Heusler Co2FeIn by DFT (r2SCAN) => E_form 0.04 eV atom⁻¹
Mg2ZnBN3 [P63/mmc] by DFT (r2SCAN) => E_form -0.88 eV atom⁻¹
Hf3Ni4Si4 [Immm] by DFT (r2SCAN) => E_form -0.87 eV atom⁻¹
Sb2Se2S [Pnma] by HSE06+D3 => E_form -0.29 eV atom⁻¹
Tm3Ru [Pnma] by DFT (r2SCAN) => E_form -0.41 eV atom⁻¹
Hf6NiAl2 [P-62m] by DFT (r2SCAN) => E_form -0.37 eV atom⁻¹
V12AuGa3 [Pmmm] by DFT (r2SCAN) => E_form -0.22 eV atom⁻¹
Li2ErCuBr6 [C2] by r2SCAN+rVV10 => E_form -1.58 eV atom⁻¹
Cu7Ag [Pmmm] by DFT (r2SCAN) => E_form 0.05 eV atom⁻¹
CrP2O7 [P21] by DFT (r2SCAN) => E_form -2.25 eV atom⁻¹
Ti2GeO6 [Ibam] by DFT (r2SCAN) => E_form -2.71 eV atom⁻¹
Th4C3 [R-3m] by r2SCAN+rVV10 => E_form -0.38 eV atom⁻¹; vs expt.: ThC0.75 (alloy, Fm-3m): formation enthalpy = -16.6 kcal/mol (298 K, oxygen bomb calorimetry)
YInS3 [P21/m] by hybrid DFT (HSE06) => E_form -1.47 eV atom⁻¹
Ca3Al2GeAs [Imm2] by DFT (r2SCAN) => E_form -0.69 eV atom⁻¹
half-Heusler TiPtSn [F-43m] by DFT (r2SCAN) => E_form -0.94 eV atom⁻¹
MoPd3 [Pmmn] by DFT (r2SCAN) => E_form -0.04 eV atom⁻¹